Crystal & Space group & System & Theory & Work function [eV] \\
\hline
hexagonal BaCuGa(10$\bar{1}$3) surface & P6$_3$/mmc, #194 & - & r²SCAN & 2.47 \\
tetragonal Sr$_2$YW$_2$N$_6$(001) surface & I4/mmm, #139 & - & r²SCAN & 1.18 \\
rocksalt yttrium monosulfide(100) surface & Fm$\bar{3}$m, #225 & - & r2SCAN+rVV10 & 2.32 \\
rhombohedral Ac$_2$PS(10$\bar{1}$7) surface & R$\bar{3}$m, #166 & - & r²SCAN & 2.70 \\
orthorhombic AlTiCS$_2$(010) surface & Cmcm, #63 & - & GGA-PBEsol & 5.95 \\
rhombohedral BiTe (bismuth monotelluride) & R$\bar{3}$m, #166 & (0001) facet & r²SCAN & 5.26 \\
HgZr4N3 & P63/mmc & (10-10) surface & GGA-PBEsol & 3.30 \\
rhombohedral Co$_4$Ge(01$\bar{1}$5) surface & R$\bar{3}$m, #166 & - & r²SCAN & 4.80 \\